DFT results

Calculations on Mo(C2H5)Cl3(ads) → MoCl3(ads) + C2H5(ads) on Mo(110) with harmonic transition-state theory on rev-vdW-DF2 (remark: this method missed its lab check on barriers; a bond is so stretched that an adsorbate may be little more than its pieces; only an estimate, as no saddle converged) yield a log10 of the forward rate constant in s⁻¹ at 200 °C of 10.7, a log10 of the forward rate constant in s⁻¹ at 300 °C of 11.1 and a log10 of the forward rate constant in s⁻¹ at 400 °C of 11.5.
With RPBE//rev-vdW-DF2, we obtain for the (10-13) surface of VSi2 in P6222 (outer planes as cut: Si2/V/Si2/Si at depths of 0.0/0.3/0.6/0.9 Å) (remark: not checked against measurements) a surface energy σ (at mid-range chemical potentials) of 2.12 J/m².
Calculations on the SiHCH3* → CH3* + SiH* reaction on silicon-terminated IrSi(011) (axes b < a < c) with RPBE//rev-vdW-DF2 yield an activation energy from the adsorbed reactant of 0.88 eV.
With DD-PBE0, we obtain for an interstitial N2 molecule in amorphous In-Ga-Zn oxide (In:Ga:Zn = 1:3:2) (mean over sites beside voids, Fermi level at the conduction band minimum, against N2 gas) (remark: a learned potential made the glass; not checked against measurements; without dispersion) an E_f (q = 0) of 1.27 eV.
With binary-encounter-Bethe (BEB) theory on Hartree-Fock orbitals with an ωB97M-V threshold, we obtain for gaseous Nb(NtBu)(NEt2)3 (name: (tert-butylimido)tris(diethylamido)niobium (TBTDEN)) (remark: not checked against measurements; Hartree-Fock's electronic state may differ from DFT's) a total ionization cross section at an incident electron energy of 50 eV of 51.7 Å², a total ionization cross section at an incident electron energy of 70 eV of 55.2 Å², a total ionization cross section at an incident electron energy of 100 eV of 54.1 Å², a total ionization cross section at an incident electron energy of 200 eV of 43.2 Å², a total ionization cross section at an incident electron energy of 500 eV of 25.4 Å² and a total ionization cross section at an incident electron energy of 1000 eV of 15.4 Å².
Calculations on a C atom (bonded to 3 C and P) of gaseous (tert-butyl)phosphine (PH2(tBu)) (single molecule in vacuum) with r²SCAN ΔSCF on r²SCAN+rVV10 geometries yield a C 1s BE (vs. E_vac, one-point calibration to experiment) of 290.77 eV, a ΔBE(C 1s) vs. gas-phase CH4 (reference C bonded to 4 H) of -0.07 eV, a C 1s initial-state shift vs. C bound to 4 H in CH4(g) of 1.33 eV and a final-state contribution to the C 1s core-level shift relative to C bonded to 4 H in gas-phase CH4 of -1.40 eV.
With RPBE//rev-vdW-DF2, we obtain for Al(CH3)3Cl(ads) → Al(CH3)2Cl(ads) + CH3(ads) on Cu(111) (remark: this method puts whole depositions too far uphill) an energy change of the surface reaction, each species adsorbed on its own of -0.09 eV.
With transition-state theory on r²SCAN+rVV10 (no better than guessing on published processes), we obtain for the initial uptake of (cyclopentadienyl)tris(dimethylamido)hafnium after the inhibitor aniline (100 Pa; a full layer wherever it stays) on clean (110) surface of tungsten in comparison with amorphous SiO2 bearing 4.1 OH per square nanometer (precursor pressure of 10 Pa) (remark: this method missed its lab check on sticking probabilities; first steps on ideal surfaces, not a film's selectivity; one patch of a glass that a learned potential made; the slab has a lower form; this approach missed its lab check on selectivity; uptake on W(110) is rough) an orders of magnitude by which uptake on W(110) is faster than on SiO2 at 150 °C of -3.9, an orders of magnitude by which uptake on W(110) is faster than on SiO2 at 250 °C of -5.3 and an orders of magnitude by which uptake on W(110) is faster than on SiO2 at 350 °C of -6.2.
With r²SCAN+rVV10, we obtain for the reaction Si-N + H2 → Si-H + H-N of one molecule with one Si-N bond in non-crystalline Si3N4 (attack at the Si of one SiN4 unit, 1.75 Å bond taken as typical, leaving N shared by 3 Si at 113° and 123° to this bond) (remark: this method missed its lab check on reaction energies; a learned potential made the glass; the attacked bond doesn't fully break) an E(product) − E(empty glass) − E(free molecule) of 1.10 eV.
With r²SCAN+rVV10, we obtain for HfO2:Al (12.5 cat%) in the monoclinic P21/c phase with compensating V_O on 3.12% of sites (lattice-matched to the polar phase's (001) plane under -2% biaxial strain, own minimum-energy orientation, cation disorder from a single Hf28Al4O62 SQS) (remark: not checked against measurements) a shortest edge length of the pseudo-cubic unit cell of 4.874 Å, an intermediate-length cell edge in the pseudocubic setting of 5.143 Å and a longest pseudocubic lattice parameter of 5.247 Å.
Calculations on a Zn atom (bonded to 4 O at 1.91 to 2.08 Å) in amorphous InGaZnO4 of low density (5.24 g/cm³) (defect-free, quenched sample 4) with r²SCAN with semicore states (remark: such values missed their lab check; a learned potential made the glass) yield a C_Q(⁶⁷Zn) of -8.3 MHz.
With HISS, we obtain for oxygen vacancy in 10:1:1 amorphous In-Ga-Zn oxide (In:Ga:Zn cation ratio) (EF at CBM, ½O2 as reference state, 177-atom structure no. 2) (remark: a learned potential made the glass; not checked against measurements) a defect formation energy at the lowest-energy site, q = +2 of 2.05 eV and a defect formation energy at the lowest-energy site, q = 0 of 2.90 eV.
With RPBE, we obtain for off-center O on Re's site in AlRe2 in I4/mmm, tetragonal (remark: not checked against measurements) a defect formation energy relative to the lowest-energy O site at the Re-rich limit where a native defect becomes spontaneous of 1.28 eV, a defect formation energy relative to the lowest-energy O site at the Al-rich limit where a native defect becomes spontaneous of 0.41 eV and a formation energy relative to the most stable O site, at the midpoint of the chemical potential range of 0.85 eV.
Calculations on Zn-Si co-doped h-BN-like GaN (8.33% Zn, 8.33% Si of cation sites), constrained to be planar (zero stress, one Ga40Zn4Si4N48 special quasirandom structure (SQS)) with HSE06 on r²SCAN+rVV10 geometries (remark: this method missed its lab check) yield a computed electronic band gap (counting any defect levels) of 2.74 eV.
With PBE0-D3(BJ)//ωB97X-D3(BJ), we obtain for dissociative electron capture by gaseous SOF2 to give SF2⁻ and atomic oxygen (remark: not checked against measurements) a thermochemical onset at 0 K of 3.94 eV.
With r²SCAN+rVV10, we obtain for acetic acid adsorbed on α-cristobalite SiO2(101) with 2.4 OSiMe3 and 2.4 OH per nm² (0.61 intact molecules per nm²) (remark: distant slab atoms move, so it may depend on the cell's size; one of several forms of this termination; at best metastable, as a reacted form is lower in r2SCAN+rVV10) a surface deformation energy of 0.19 eV, an adsorbate deformation energy of 0.04 eV, an interaction energy of adsorbate and substrate frozen in their adsorbed geometries of -1.06 eV and a nonlocal vdW term of the adsorption energy of -0.29 eV.